the aqueous equilibrium [Zr(OH)2(H2O)6]²⁺ + C3H4O4 ⇌ [Zr(C3H3O4)(OH)(H2O)4]²⁺ + 3 H2O, ligand, in any protonation state: malonate | ωB97M-V/C-PCM//B3LYP-D4 with no outer waters (remark: not checked against measurements, and ωB97M-V/SMD's mean absolute error on binding constants is 9.3 log units) | decadic logarithm of K_eq at 25 °C: 4.0
silicon (100) (clean p(2×2) buckled-dimer starting surface, added fluorine coverage 13.5 nm⁻²), one impact of a neutral 25 eV H atom, incidence ⊥ surface, F 0.72 Å off the incident axis at height 1.0 Å, Si 1.81 Å off it at depth 0.2 Å, slab T = 0 K, depth from the top host atom (+ below, − above) | r2SCAN molecular dynamics (remark: one trajectory, not a mean) | projectile kinetic energy E_k at time 5.7 fs: 23.51 eV | projectile kinetic energy E_k at time 6.6 fs: 23.57 eV | projectile kinetic energy E_k at time 12.5 fs: 9.77 eV | projectile kinetic energy E_k at time 15.4 fs: 23.29 eV | projectile kinetic energy E_k at time 25.3 fs: 21.10 eV | projectile kinetic energy E_k at time 34.7 fs: 21.50 eV
β-Ga2O3 in C2/m, Ti on Ga's site next to interstitial H, charge +1, spin 1/2, on the Ga site with 6 O at a mean 2.00 Å, about C1 symmetry, nucleus: Ti with 6 O at 1.95 to 2.21 Å, part of the defect and with the most spin | r2SCAN on HSE06 geometries (remark: not checked against measurements) | nuclear quadrupole coupling constant C_Q of ⁴⁷Ti: -30.3 MHz
reaction (CH3)2NNH2* → N(CH3)2* + NH2* on Mo(110) precovered with 2.3 acac per nm², 1.75 nm² cell, acac: acetylacetonate | harmonic transition-state theory on r2SCAN+rVV10//rev-vdW-DF2 (remark: the same calculation in rev-vdW-DF2 missed its lab check on clean surfaces' barriers; the layer has a lower arrangement that the search missed; may be too fast, as any rise to the separated fragments isn't counted) | base-10 logarithm of the forward reaction rate constant in s⁻¹ at 200 °C: 8.7 | base-10 logarithm of the forward reaction rate constant in s⁻¹ at 300 °C: 9.5 | base-10 logarithm of the forward reaction rate constant in s⁻¹ at 400 °C: 10.1
bare Ru(0001), band of the skeletal bend at Si bonded to three F and two Ru (mixed with the symmetric Ru-Si stretch of Si bonded to three F and two Ru; the higher in wavenumber of 2 such; one mode per cell) at the reacting site before the step F* + SiF3* → SiF4 (earlier: SiF4 dissociates at its bond to F), 1.0 nm² cell | r2SCAN+rVV10 | relative weight of the specified vibration in the band: 51 %
ordered Hf0.5Zr0.5O2 in Pc, Mg_Hf-W_Hf pair, polar orthorhombic phase, alternating Hf/Zr (001) layers, charge state -1, S = 1/2, approximately C1 symmetry | HSE06 hybrid DFT | sum of Hf atomic spin populations: 0.01 electrons | sum of Mg atomic spin populations: 0.00 electrons | sum of O atomic spin populations: 0.21 electrons | sum of W atomic spin populations: 0.75 electrons | sum of Zr atomic spin populations: 0.03 electrons
regular Si-Si bond with added H and F near the interface of Si4O5N2 on Si(001), 1.0 angstroms inside the silicon from interface 1 | TASK (remark: one site in one model; one charge is only metastable; its rebonding leaves an atom further out short of a bond; the defect moves or rebonds away from this site; the same calculation in HSE06 missed its lab check) | thermodynamic transition level ε(+1/0) relative to the Si valence band maximum: -1.19 eV
the reaction SiHF* → SiF* + H* on Si-terminated Mo5Si3(110) | optB88-vdW//rev-vdW-DF2 (remark: not checked against measurements) | reaction energy for separately adsorbed reactants and products: -0.14 eV
amorphous GeSe, reaction Ge-Se + H2 → Ge-H + H-Se of one molecule with one Ge-Se bond, at one 2.53 Å bond picked for a low transition state, with the attacked Ge bonded to 2 Se and 1 Ge, and the leaving Se to 2 Ge at an angle of 99° to the bond | rev-vdW-DF2 on r2SCAN+rVV10 geometries (remark: the same calculation in r2SCAN+rVV10 missed its lab check on reaction energies; a learned potential made the glass) | reaction energy relative to the gas-phase molecule and the pristine glass (negative = exothermic): 0.77 eV
elementary step CH2NH* + * → CH2N* + H* on NiAl(100) with Al termination | rev-vdW-DF2 (remark: this method missed its lab check) | transition-state energy relative to the adsorbed reactant: 1.82 eV | E_TS − E(gas-phase reactant): -1.02 eV
wurtzite AlN in P63mc, Ca on Al's site next to interstitial H, charge -1, spin 1/2, about Cs symmetry, nucleus: Ca with 4 N at 2.19 to 2.24 Å and 1 H at 2.27 Å, part of the defect, 2.27 Å from the atom with the most spin | HSE06 hybrid DFT (remark: this charge is never the stable one) | eQV_zz/h for ⁴³Ca: -0.88 MHz | asymmetry parameter η: 0.37 | ∫(ρ↑ − ρ↓) dV over the atom's Voronoi cell: 0.000 electrons | PAW-sphere s spin population of the atom: -0.001 electrons | atomic p spin population ρ_p (PAW sphere): -0.001 electrons | d-orbital spin population in the atom's PAW sphere: 0.001 electrons
zinc-blende Si0.5Ge0.5, O_i-O_i pair, an ordered alloy, charge 0, Cs symmetry, atom: the other of the defect's two O, with 1 Si and 1 Ge as neighbours | r2SCAN meta-GGA | single-atom spring constant k_max along the stiffest direction with all other atoms clamped: 39.9 eV/Å² | on-site force constant along the intermediate principal axis (all other atoms fixed): 12.5 eV/Å² | lowest eigenvalue of the single-atom Hessian (all other atoms frozen): 1.75 eV/Å²
molybdenum disulphide, primary knock-on sulfur atom, 2H polytype, 3-fold Mo-coordinated, 150-atom supercell at 0 K, r2SCAN+rVV10 lattice constants, recoil ~3° off a bond axis, pointing towards that neighbour, 3° from the nearest bond direction, 47° from the c axis, impact parameter 0.1 Å to the Mo atom 2.4 Å ahead, single trajectory at a 24.8 eV recoil | r2SCAN molecular dynamics | PKA kinetic energy at t = 444.8 fs: 0.22 eV | PKA kinetic energy at t = 661.67 fs: 0.03 eV
a-InGaZnO (In:Ga:Zn = 3:2:1), In atom (neighbours O at 2.12, 2.14, 2.15 and 2.19 Å; H at 1.76 Å; nearest metal Ga at 3.15 Å; 1.76 Å from the defect) at interstitial H (charge -1; as H on metal; nearest metals In at 1.8 Å, Zn at 2.1 Å, Ga at 2.7 Å, Zn at 3.1 Å and Ga at 3.5 Å) | HSE06 on r2SCAN geometries (remark: such values missed their lab check, which had only other elements; a learned potential made the glass; usually not the lowest form at this charge) | ¹¹⁵In quadrupolar coupling constant C_Q: -193 MHz | electric field gradient asymmetry parameter: 0.42
monoclinic HfO2(010) slab contacted on both sides by TiN(001), with a surplus of 7.5 O atoms nm⁻², Ti atom (bonded to 3 O at 1.85 to 2.17 Å, 3 N at 2.05 to 2.63 Å and 1 F at 2.47 Å; bonded to the added F; 0.9 Å outside the electrode's outer plane) at interstitial F (0.6 Å outside the electrode's outer plane) in a stack | PBEsol ΔSCF on r2SCAN geometries (remark: atoms' shifts narrowly missed their lab check; one small model of the interface; includes a wider rearrangement of the stack; atoms move off their sites) | Ti 2p3/2 XPS peak position in binding energy (E_F = 0, calibrated to one measured peak): 456.64 eV | Ti 2p BE shift vs. the mean BE inside the defect-free electrode: 1.07 eV | initial-state contribution to the Ti 2p core-level shift relative to the mean line position inside the electrode without the defect: 0.80 eV | Ti 2p final-state shift vs. the mean peak position in the electrode interior in the absence of the defect: 0.27 eV
amorphous In-Ga-Zn oxide (In:Ga:Zn = 1:4:1), O atom (bonded to 3 Ga; 2.63 Å from the defect) at an O vacancy holding two H (charge +2; as one H on metal and a hydroxyl; the missing O was bonded to 2 Ga and 1 Zn; nearest metals Ga at 1.9 Å, Ga at 2.2 Å, Zn at 2.6 Å, Ga at 3.0 Å and Ga at 3.6 Å) | LAK on r2SCAN geometries (remark: such values missed their lab check; a learned potential made the glass) | electric quadrupole coupling constant C_Q of the O-17 nucleus: 4.84 MHz
α-cristobalite SiO2(101) with a single-silanol surface concentration of 4.9 × 10¹⁴ cm⁻², reaction O-H* + O-Sn(NMe2)3* → (O)2Sn(NMe2)2* + HNMe2 (later ligand exchange; following O-H* + Sn(NMe2)4 → O-Sn(NMe2)3* + HNMe2; the grafted Sn is bonded to one O of the surface), computational cell spanning 1.63 nm^2 | r2SCAN+rVV10 (remark: this method missed its lab check on barriers; a higher saddle may lie on the way; the saddle covers only a later part of the step; the saddle covers only part of the step) | backward activation energy from the adsorbed product complex: 0.37 eV
GaSb (F-43m) with Hg on 3.12% of the Ga sites (5.5×10²⁰ cm⁻³), periodic array of neutral dopants, at the undoped r2SCAN+rVV10 lattice, no spin-orbit coupling | LAK on r2SCAN geometries (remark: not checked against measurements) | folding-corrected band slope dE/dk at the Fermi surface relative to the undoped band's: 0.99 | spectral weight retained by the unfolded band at E_F: 85 % | Hg contribution to the band at the Fermi level: 3.6 % | projection of the pristine host band onto the atom the dopant replaces, at the Fermi surface: 0.8 %
hafnia in Pca21, Ti_Hf defect, charge -1, spin 1/2, about C1 symmetry, nucleus: Ti with 7 O at 2.03 to 2.39 Å, part of the defect and with the most spin | r2SCAN on HSE06 geometries (remark: the electron may be partly the host's own) | ∫(ρ↑ − ρ↓) dV over the atom's Voronoi cell: 0.894 electrons
TaF on Si-terminated TaSi2(10-12) with 2.6 preadsorbed SiCl per nm², periodic surface cell of 1.53 square nanometres | RPBE//rev-vdW-DF2 (remark: the same calculation in rev-vdW-DF2 missed its lab check on clean surfaces) | reaction energy of formation from solid tantalum, gaseous HF and gaseous H2: -2.04 eV | coverage-induced change in adsorption energy from the clean surface (positive if weaker): -0.38 eV
titanium diffusion along the coincidence-site-lattice interface between copper (111) and nitrogen-terminated TiN(111), 4:3 surface unit cells, twist angle 30°, in-plane strain in TiN of -2.4% and -2.4% | RPBE (remark: the same calculation in r2SCAN missed its lab check; an idealized interface) | Ti–V pair migration energy along [-101] (Cu sites): 1.89 eV | Ti–V pair migration energy along [1-21] (Cu sites): 1.89 eV
indium substituting for hafnium near the interface of amorphous HfO2 on amorphous In3GaZn2O8, site in the amorphous HfO2 film, 2.1 Å off interface 1, CN = 8 (O) | HISS (remark: one site in one model; a metastable level in HSE06; the same calculation in HSE06 missed its lab check) | thermodynamic charge-state transition energy (0/-1) measured from the valence band top of amorphous In3GaZn2O8: 1.22 eV
indium gallium oxide (amorphous, 1 In per 5 Ga), Ga atom (bonded to 4 O; 3.92 Å from the defect) at interstitial H (charge -1; as H on metal; nearest metals Ga at 1.7 Å, Ga at 1.8 Å, Ga at 2.7 Å, Ga at 3.2 Å and Ga at 3.2 Å) | LAK on r2SCAN geometries (remark: such values missed their lab check; a learned potential made the glass; usually not the lowest form at this charge) | ⁷¹Ga quadrupolar coupling constant C_Q: -19.0 MHz
ligand redistribution RhCl3(g) + SiH(CH3)3(g) → RhHCl2(g) + SiCl(CH3)3(g) | ωB97X-D3(BJ) | Rh-H bond length in the first product (bond formed by the reaction): 1.51 Å | Mayer bond order of the first product's new rhodium–hydrogen bond: 0.94 | Rh Hirshfeld charge (first product): 0.44 e | d(Si–Cl) of the new bond in the second product: 2.08 Å | Mayer bond order of the new Si-Cl bond in the second product: 1.09 | Hirshfeld charge of the silicon atom in the second product: 0.39 e